Computed values

r²SCAN predicts that RbNpSbO6 (space group Imma) has an n-type DOS effective mass of 1.0 m_e, a conduction band effective density of states Nc at room temperature of 2.5e+19 per cm³, a ΔE to next CB (same spin) of 0.25 eV, a valence band DOS mass of 40 m_e, a Nv at room temperature of 6.3e+21 per cm³ and a VB1–VB2 splitting in the spin channel of the VBM of 0.20 eV.